DFT results

Q: What does DFT (LDA) give for P6_3mc AlN ((0001) film, -1% biaxial strain, homogeneous polarization switching via the h-BN-like structure) (remark: not checked against measurements)?
A: The switching barrier is 490.9 meV per formula unit.

Task: estimate the DFT-r2SCAN result for the polar Pca2₁ phase of HfO2 with 12.5 cat.% Te (stress-free, one Hf28Te4O64 SQS, most favourable unconstrained ferroelectric reversal path identified in a cell of 32 f.u.) (remark: not checked against measurements).
Answer: switching barrier 60.8 meV per formula unit

Q: What does DFT-r2SCAN give for wz-AlN with Sc on 16.7% of all cation sites, ordered into alternate cation layers along c (lowest unconstrained ferroelectric switching pathway identified for 48 f.u., Al40Sc8N48 supercell, zero external stress) (remark: not checked against measurements)?
A: The switching barrier is 77.9 meV per formula unit.

Q: What does DFT-r2SCAN give for Lu-doped wurtzite GaN with Lu on 16.7% of cation sites ((0001) film, in-plane biaxial strain +3%, a single quasi-random Ga40Lu8N48 configuration, best (lowest) unconstrained path found for reversing P in 48 f.u.) (remark: not checked against measurements)?
A: The switching barrier is 77.1 meV per formula unit.